compound & system & method & shortest Ni-Mo distance [Å] & shortest Ni-Ni distance [Å] & Bader charge of the Ni solute [e] & expansion normal to the boundary, relative to the clean one [Å] \\
\hline
Ni at the Σ13 (431)[-111] symmetric tilt grain boundary in bcc Mo & substituting for Mo, 3.95 solute atoms per nm² & r2SCAN & 2.37 & 2.73 & -0.63 & -0.23 \\